First-principles data

| formula | symmetry | theory | remark | result |
|---|---|---|---|---|
| Pt3PdGe2Si2 | Pm | revPBE | - | DOS within ~0.2 eV of EF 0.263 states/eV per atom |
| Al3LuSc2O9 | Cmmm | MACE-MPA-0 (machine-learned potential) | without LO-TO splitting | highest optical phonon frequency at Γ 861 cm^-1 |